Calculated properties

GeSi15 (P-1) was studied in DFT-r2SCAN, where its dNN(Si–Si) equals 2.35 Å and its nearest-neighbour bond length d(Ge–Si) equals 2.39 Å.
PbIn2Cl4 (Pbam) was studied in r2SCAN shifted to the HSE06 gap with spin–orbit coupling, where its a-axis refractive index at 589 nm equals 2.30, its refractive index nb at 589 nm equals 2.25 and its real part of the refractive index for E ∥ c at 589 nm equals 2.33.